{"compound": "PtSSe", "system": "neutral Pt antisite on the S site in a sheet, 36-atom cell, from the pure elements", "method": "PET-OMat-S (machine-learned potential)", "E_f [eV]": 2.06}